Calculated properties

Formula, Case, Functional, Remark, Result
isolated neutral Sr–Ag atom pair, "lowest-lying state found, measured from the free-atom dissociation limit", scalar-relativistic PBE0, not checked against measurements, pair interaction energy at an interatomic distance of 2.2 Å 0.799 eV; pair interaction energy at an interatomic distance of 2.4 Å -0.277 eV; pair interaction energy at an interatomic distance of 2.6 Å -0.823 eV
amorphous InGaZnO4 containing an H_i defect, "168-atom supercell, sample 7, EF at the CBM, referenced to ½H2", HISS, a learned potential made the glass; not checked against measurements, "site-minimum formation energy, charge +1 -0.64 eV; formation energy at the most stable site in charge state -1 (hydride only at charge -1) 0.27 eV"
reaction Ir(cod)(Cp)* + O* → Ir(cyclo[CCH2CH2CHCHCH2CH2CH])(Cp)* + OH* on Ir(111), "cod: 1,5-cyclooctadiene", r2SCAN+rVV10//rev-vdW-DF2, "the same calculation in rev-vdW-DF2 missed its lab check; a lower path, on which other bonds change too, may exist", Ea relative to separately adsorbed reactants 0.73 eV
cubic boron arsenide, "C_i, +1 charge state with 1 unpaired e⁻", r2SCAN, -, distance between C and its nearest B neighbour 1.43 Å; bond-stretching force constant k between C and its nearest B neighbor 33.1 eV/Å²; interatomic separation r(C-As) for the 2 As atoms closest to C 1.89 Å; stretching force constant between carbon and each of its 2 nearest arsenic atoms 13.9 eV/Å²
amorphous TiO2 surface bearing 4.1 OH groups per nm², "reaction Ru(tmm)(CO)3 → Ru(tmm)(CO)2* + CO (Ru(tmm)(CO)3 = tricarbonyl(trimethylenemethane)ruthenium) at a full inhibitor layer of pyridine (bound by pyridine + H* → C5H6N*; 1.4 per nm²), 1.46 nm² surface unit cell, gas-phase pressure of 10 Pa", transition-state theory on rev-vdW-DF2//r2SCAN+rVV10, not checked against measurements; one patch of a glass that a learned potential made; the reference layer relaxed to a lower form; the separated products may be too high; with estimated vibrations, "Arrhenius activation energy of the gaseous product's desorption step, 250 °C 0.18 eV; log10(k_des/s⁻¹) of the gaseous product at 250 °C 12.6"
the aqueous cleavage of the P-F bond of [PH(O)2-F]⁻ by OH⁻, "3 further explicit waters, etchant at 1 mol/L, direct path with no adduct", ωB97M-V/SMD//B3LYP-D4, this method missed its lab check; continuum solvation is poor at so high a charge, gas-phase electronic energy component of the Gibbs free energy of activation at 25 °C 309.2 kJ mol⁻¹; contribution of implicit solvation to the free energy of activation at 25 °C -288.5 kJ mol⁻¹; zero-point correction to the Gibbs free energy barrier at 25 °C 10.7 kJ mol⁻¹; thermal correction to ΔH‡ at 25 °C (ZPE not included) -1.1 kJ mol⁻¹; activation entropy term −TΔS‡ at 25 °C 51.2 kJ mol⁻¹
"amorphous multicomponent oxide with In, Ga and Zn cations in a mole ratio of 1:1:2", "O atom (bonded to 2 In and 1 Zn; 3.17 Å from the defect) at an O vacancy holding one H (charge +1; as H on metal; the missing O was bonded to 1 In, 1 Ga and 2 Zn; nearest metals Zn at 1.9 Å, Zn at 1.9 Å, In at 2.3 Å, Ga at 2.9 Å and Ga at 3.6 Å)", HSE06 on r2SCAN geometries, such values missed their lab check; a learned potential made the glass, ¹⁷O NMR quadrupolar coupling parameter C_Q 6.90 MHz
rock-salt magnesium oxide, "V_Mg–H_i center, charge state 0, S = 1/2, approximately C_4v symmetry", r2SCAN on HSE06 geometries, "HSE06, which gave the structure, may spread the hole too far", net unpaired spin on all hydrogen atoms combined 0.00 electrons; net unpaired spin on all magnesium atoms combined -0.02 electrons; net unpaired spin on all oxygen atoms combined 1.02 electrons